Computed values

crystal & symmetry & theory & result \\
\hline
C5 Ca4 Co1 Ni2 & C2/m & DFT-r2SCAN & number of 3d electrons per cobalt atom in filled states 7.7; occupied Co 3d band center relative to the valence band maximum -2.01 eV; number of 3d electrons per nickel atom in filled states 8.8; occupied Ni 3d band center relative to the valence band maximum -2.06 eV; number of 2p electrons per carbon atom in filled states 3.5; occupied C 2p band center relative to the valence band maximum -4.60 eV \\
CuCdZnF6 & P-31c & r2SCAN shifted to the HSE06 gap & absorption threshold for vertical transitions at α = 1 μm⁻¹ 5.17 eV; calculated offset of the absorption onset above the band gap 0.78 eV; absorption threshold for vertical transitions at α = 10 μm⁻¹ 7.35 eV; direct-transition absorption coefficient α(589 nm) 0.00 per μm; ideal PCE at 0.5 μm absorber thickness (direct transitions only) 0.0 % \\
In1 Mg1 Zn1 & P6$_{3}$/mmc & DFT-r2SCAN & zz component of the Zn electric-field-gradient tensor in its principal axis system 0.25 ×10²¹ V/m²; asymmetry parameter η of the Zn EFG tensor 0.00; magnitude of C$_{Q}$(Zn) 0.733 MHz; Zn NQR frequency ν$_{NQR}$ (highest line) 0.220 MHz; zz component of the In electric-field-gradient tensor in its principal axis system 14.1 ×10²¹ V/m²; asymmetry parameter η of the In EFG tensor 0.00 \\
Cs3 F8 Hg2 Na1 & P$\bar{3}$m1 & DFT-r2SCAN & energy spacing of the two uppermost valence bands 0.00 eV \\
B2 O6 Sr1 Zr1 & R$\bar{3}$ & DFT-r2SCAN & ⟨V$_{Bader}$⟩(Sr) 17.2 Å3; ⟨V$_{Bader}$⟩(Zr) 10.0 Å3; ⟨V$_{Bader}$⟩(B) 1.6 Å3; ⟨V$_{Bader}$⟩(O) 15.4 Å3 \\
Au5 Pt1 & Cmmm & DFT-r2SCAN & unscreened Drude plasma frequency ħω_p 7.71 eV; minimum principal-axis bare plasma energy ħω_p,min 7.48 eV; quasi-static Q$_{LSPR}$ (−ε$_{1}$/ε$_{2}$) at 633 nm 0.69; total solar absorptance of an opaque surface 29 %; T$_{lum}$ (film thickness 10 nm) 32 %; spectral extent of optical hyperbolicity 0.00 eV \\
Ga4 Sn2 Sr1 & C2/c & DFT-r2SCAN & CIE L* 86; redness (a*) 1; colour coordinate b* 1; colour coordinate C* (CIELAB) 1 \\
Cs3Ca2CuCl9 & C2/m & r2SCAN+rVV10 shifted to the HSE06 gap & calculated offset of the absorption onset above the band gap 0.19 eV; absorption threshold for vertical transitions at α = 10 μm⁻¹ 3.75 eV; direct-transition absorption coefficient α(589 nm) 0.00 per μm; ideal PCE at 0.5 μm absorber thickness (direct transitions only) 3.2 % \\